Simulation summary

[r2SCAN+D3(BJ)] ordered SrBr0.75Cl1.25 [Pm]: energy of mixing from SrBr2 and SrCl2 in the Pnma structure = 9.917 meV/atom